Computed values

Q: What does r²SCAN+SOC give for Zn4Pt3La2Mg (C222)?
A: The N(E) within ~0.4 eV of EF is 0.498 states/eV per atom.

Task: estimate the DFT (PBEsol) result for NiCo4V (C2/m) (remark: doubtful).
Answer: N(E) within ~0.4 eV of EF 1.206 states/eV per atom, spin polarization near the Fermi level -38.52 %, highest spin moment of any atom 1.276 Bohr magnetons and mixing energy relative to VNi5 and VCo5 in the C2/m structure 12.20 meV per atom

Q: What does DFT (PBEsol) give for the (100) surface of Nb2WTiO8 (Cmmm) (6.8 Å film)?
A: The surface energy is 0.8 J m-2.

Q: What does r²SCAN+D3(BJ)-ATM give for the (001) Ir2V surface (I41/amd) (d_slab = 17.3 Å)?
A: The workfunction is 5.1 eV.

Q: What does DFT (PBEsol) give for the (010) ordered Si1.5Ge0.5C surface (Cm) (d_slab = 9.3 Å)?
A: The N(E) within ~0.2 eV of EF is 0.297 states/eV per atom.

Task: estimate the DFT (PBEsol) result for the (110) CoB surface (Pnma) (d_slab = 5.2 Å).
Answer: N(E) within ~0.2 eV of EF 0.750 states/eV per atom

Task: estimate the vdW-DF-cx result for LaBiO3 (R-3).
Answer: E_f -2.4 eV per atom

Q: What does DFT (PBEsol) give for ordered PbS0.875Se0.125 (Cmmm)?
A: The lattice parameter along the a axis is 8.386 angstrom, the unit-cell parameter b is 23.71 angstrom and the lattice constant c is 4.191 angstrom.

Task: estimate the r²SCAN+D3(BJ) result for Bi2In2Te5S (Pm).
Answer: atomic volume 32 Å^3/atom

Task: estimate the DFT (PBEsol) result for the (110) surface of Pb6S5 (C2/m) (5.9 Å film).
Answer: nearest-neighbor distance averaged over all atoms 2.693 angstrom, vertical distance between the film's topmost and bottommost nuclei 4.636 angstrom and minimum nearest-neighbour distance 2.670 angstrom

Task: estimate the HSE06 hybrid DFT result for Sc4AsP2Se (P4/mmm).
Answer: atomic volume 19 Å^3/atom

Task: estimate the DFT (PBEsol) result for In3Sc3Sb2Te4 (P-1).
Answer: N(E) within ~0.4 eV of EF 0.350 states/eV per atom